Computed values

1. α-cristobalite SiO2(101) with 4.9 single silanols per nm², band of the bend of CH bonded to two C and Ir (mixed with the skeletal bend at CH bonded to two C and Ir; rock of CH2 bonded to two C; the 5th highest in wavenumber of 5 such; one mode per cell) at the reacting site after the step O-H* + Ir(MeCp)(chd) → O-Ir(chd)* + MeCpH (chd = 1,3-cyclohexadiene), 1.6 nm² cell: rev-vdW-DF2 (remark: not checked against measurements; the product may have lower forms) IR intensity per cell with the field normal to the surface 0.2 km/mol
2. amorphous InGaZnO4 with 6.9 OH per nm², band of the bend of OH bonded to Al and In (mixed with the bend of OH bonded to two Zn; the lower in wavenumber of 2 such; one mode per cell) at the reacting site before the step O-AlCl2* + H2O → O-AlCl(OH)* + HCl (earlier: AlCl3 monomer binds at O-H and loses Cl as HCl), 1.2 nm² cell: DFT (PBEsol) (remark: not checked against measurements; one small patch, and a learned potential made the glass) IR intensity per cell with the field normal to the surface 48 km/mol
3. adsorbate-free α-Al₂O₃(0001), band of the rock of CH3 bonded to N (the 2nd highest in wavenumber of 4 such; one mode per cell) at the reacting site after the step SiMe2(NMe2)2 → SiMe2(NMe2)* + NMe2*, supercell cross-section 1.4 nm²: r2SCAN+rVV10 (remark: not checked against measurements; other bonds also changed, which the equation doesn't show; the product may have lower forms) IR intensity per cell with the field normal to the surface 1.7 km/mol
4. β-Si₃N₄(0001) with 6.0 NH₂/nm² and 6.0 NH/nm², band of the bend of CH bonded to two C (mixed with the skeletal bend at C bonded to two C and Si; the 8th highest in wavenumber of 9 such; one mode per cell) at the reacting site after the step N-H* + SiPh(OMe)3 → N-SiPh(OMe)2* + MeOH, supercell cross-section 1.5 nm²: rev-vdW-DF2 (remark: not checked against measurements; the product may have lower forms) IR intensity per cell with the field normal to the surface 6.8 km/mol
5. bare Ru(0001), band of the antisymmetric C-H stretch of CH2 bonded to C and Zn (mixed with the antisymmetric C-H stretch of CH3 bonded to C; one mode per cell) at the reacting site before the step ZnEt* → Zn* + Et* (earlier: ZnEt2 dissociates at its bond to Et), 1.0 nm² cell: rev-vdW-DF2 (remark: not checked against measurements) IR intensity per cell with the field normal to the surface 0.1 km/mol
6. bare silicon (001) surface with a 2×1 reconstruction, band of the symmetric Ge-H stretch of GeH2 bonded to two Ge (one mode per cell) at the reacting site after the step Ge2H6(g) → Ge2H5* + H* (at neighbouring atoms of two dimers in one row (bare Si and bare Ge)), supercell cross-section 2.4 nm²: rev-vdW-DF2 (remark: not checked against measurements; the product may have lower forms) IR intensity per cell with the field normal to the surface 32 km/mol
7. hydroxylated m-HfO₂(-111) with 2.3 terminal and 2.3 bridging OH groups per nm², band of the bend of OH bonded to two Hf (the higher in wavenumber of 2 such; 2 modes per cell) at the reacting site before the step O-H* + MoOCl4 → O-MoOCl3* + HCl, supercell cross-section 1.3 nm²: rev-vdW-DF2 (remark: not checked against measurements; other bonds also changed, which the equation doesn't show) IR intensity per cell with the field normal to the surface 1.4 km/mol
8. bare Mo(110), band of the O-C stretch of CH3 bonded to O (one mode per cell) at the reacting site before the step OMe* + H* → MeOH (earlier: MeOH dissociates at a bond to H), 1.1 nm² cell: DFT (PBEsol) (remark: not checked against measurements) IR intensity per cell with the field normal to the surface 42 km/mol